Calculations on Bi substituting for Si in Ag2SiTeO6 (space group R3) (1 in 4) with DFT-r2SCAN yield a largest local spin magnetic moment μ<sub>spin</sub> of 0.138 Bohr magnetons.
Calculations on the (11-20) surface plane of AuCrO<sub>2</sub> (space group #166) (6.1 Å thick) with DFT-PBE yield a largest local spin magnetic moment μ<sub>spin</sub> of 2.693 Bohr magnetons.